First-principles data

HfAl in Cmcm, #63, 0.2 at.% excess Al
functional: PBEsol + transition-state theory with r²SCAN vibrations
remark: the same calculation in r2SCAN missed its lab check on diffusion in compounds; a lower path may exist
diffusion activation energy Q of Al along [010] for net transport, not tracer diffusion, at 300 °C: 3.96 eV
log10 D_Al (cm²/s) at 100 °C, ∥ b, net transport, not tracer: -54.6
log10 D_Al (cm²/s) at 300 °C, ∥ b, net transport, not tracer: -35.9
log10 D_Al (cm²/s) at 400 °C, ∥ b, net transport, not tracer: -30.8